DFT results

Task: estimate the MACE-MPA-0+D3(BJ) (machine-learned potential) result for ordered BaZr0.5Ti0.5O3 in #123 (+2.4% axial strain in the [110] direction).
Answer: V/N 14.2 A^3/atom

Task: estimate the GGA-PBEsol result for Sr3ZrTi2O9 in #123 ((110) plane strained biaxially by +2%) (remark: doubtful).
Answer: direction-averaged hole mass m_h (harmonic mean) 1.694 m_e

Task: estimate the MACE-MPA-0 (machine-learned potential) result for lanarkite (Pb2SO5) (uniaxially strained by -3% along [010], zero transverse strain).
Answer: E_strained − E_unstrained 3.159 meV/atom and uniaxial stress (+ tensile, − compressive) -2.075 GPa

Q: What does GGA-PBE give for a sheet of BiSbS3?
A: The E_vac − E_CBM is 5.04 eV.